| compound | symmetry | system | method | remark | result |
|---|---|---|---|---|---|
| model native oxide of W: a-WO3, 4.1 OH nm⁻² | - | bis(ethylcyclopentadienyl)ruthenium adsorbed on a full inhibitor layer of acetic acid (bound by AcOH + OH* → C2H3O2* + H2O; 3.4 per nm²), lateral cell area: 1.46 nm² | r2SCAN+rVV10 | not checked against measurements; may be too low, as electrons probably enter the slab's coarsely sampled conduction band; one patch of a glass that a learned potential made | adsorption energy for molecular (undissociated) adsorption, negative if favorable -0.90 eV |
| bare Mo(110) | - | surface Mo atom (bonded to 10 Mo, and to Cl and Si of the adsorbate; 0.2 Å above the adsorbate-free surface's top heavy atom; one of 2 alike) beside reacted SiCl4 (split into ClSi (on Mo) and 3 × Cl (on Mo)), coverage 0.89 per nm² | r2SCAN+rVV10 | other products may be lower | Mo-Mo bond length (min) 2.68 Å; upper end of the Mo–Mo bond-length range 3.23 Å; bond length between surface Mo and adsorbate Cl 2.62 Å; bond length between surface Mo and adsorbate Si 2.69 Å |
| an isolated pair of neutral Ca and Pb atoms | - | lowest electronic state found, relative to the separate atoms | scalar-relativistic LDA | not checked against measurements | pair potential V(r) at r = 0.7 Å 745.0 eV; pair potential V(r) at r = 0.8 Å 452.9 eV; pair potential V(r) at r = 0.9 Å 287.8 eV |
| the reaction Ru(cyclo[C(CH2CH3)CCHCHCH])(dmpd)* → Ru(dmpd)* + cyclo[C(CH2CH3)CCHCHCH]* on Ru(10-15) | - | dmpd: 2,4-dimethylpentadienyl | RPBE//rev-vdW-DF2 | this method puts whole depositions too far uphill | ΔE_rxn (species adsorbed separately) -0.33 eV |
| gaseous Ca(allyl) | - | name: (allyl)calcium | ωB97M-V without VV10//ωB97X-D3(BJ) | not checked against measurements | isotropic static electronic polarizability 23.8 Å^3 |
| [TaCl5(H2O)] (solvent: water) | - | geometry: octahedral, multiplicity: 1 | ωB97M-V/SMD//B3LYP-D4 with no outer waters | - | lowest Ta–Cl Wiberg bond index 0.87; maximum Ta–Cl Wiberg bond index 1.05; Ta–OH2 Wiberg bond index 0.38 |
| CaF2 | Fm-3m | O on F's site next to O on F's site, charge 0, atom: Ca with 2 O at 2.25 to 2.26 Å and 6 F at 2.30 to 2.38 Å, 2.3 Å from the defect | DFT-r2SCAN | - | net Bader charge on Ca in the ground state 1.65 e; change in Ca Bader charge relative to the perfect crystal -0.04 e |
| H interstitial near the interface between HfO2/SiO2 and Si0.75Ge0.25(001) strained to Si | - | 0.6 Å into the amorphous SiO2 from interface 4, the lower (001) face of Si0.75Ge0.25 against SiO2, bonded to 2 Si at charge +1, bonded to 1 Si at charge -1 | DFT-HSE06 | one site in one model; a lower state of another sort isn't counted; its depth differs with its charge; this method missed its lab check | +1/0 trap level above the Si0.75Ge0.25 valence band edge 0.08 eV; distance below the Si0.75Ge0.25 CBM of the Fermi level at which charge states +1 and 0 have equal formation energy 0.84 eV; Fermi level above the amorphous HfO2 VBM at which charge states +1 and 0 have equal formation energy 3.58 eV; Ec − E(+1/0), amorphous HfO2 1.97 eV; Fermi level above the amorphous SiO2 VBM at which charge states +1 and 0 have equal formation energy 4.16 eV; Ec − E(+1/0), amorphous SiO2 3.31 eV |